First-principles data

bare GaAs (110) substrate, surface As atom (bonded to 3 Ga, and to Ti of the adsorbate; 0.4 Å below the adsorbate-free surface's top heavy atom) beside intact adsorbed TiCl4, adsorbed at a surface density of 0.74 × 10¹⁴ per cm²
functional: PBEsol ΔSCF on r2SCAN+rVV10 geometries
remark: its lab check passed, but had no case like this; its calibration, in a metal, may not carry over
E$_{B}$(As 3d5/2) (adsorbate-free surface E$_{vac}$ = 0, calibrated to one experimental line): 45.89 eV